When a sheet of Cr3S4 (on the lattice of Cr3Se4) is calculated with LDA, the N(E) within ~0.2 eV of E_F is 0.525 states/eV per atom, the DOS spin polarization near E_F is 84.24 % and the highest spin magnetic moment among all atomic sites is 3.782 μB. We ran GGA-PBEsol on cubic WO3 (Pm-3m, cubic) and found that its Voigt–Reuss–Hill shear modulus is 130.7 GPa, its polycrystalline Young's modulus (Hill) is 333.2 GPa, its C11 is 648.6 GPa, its C12 is 45.91 GPa and its C44 is 68.80 GPa. We ran GGA-PBEsol on CsCl-type PdMg (Pm-3m, cubic) and found that its N(E) within ~0.2 eV of E_F is 0.430 states/eV per atom. We ran GGA-PBEsol on tetragonal VWGe2Si2 (P4/mmm, tetragonal) (+2% biaxial strain in the (001) plane, other dimensions held) and found that its N(E) within ~0.2 eV of E_F is 0.361 states/eV per atom, its strain energy per atom is 14.02 meV atom⁻¹ and its mean in-plane stress σ_∥ (positive = tensile) is 8.255 GPa.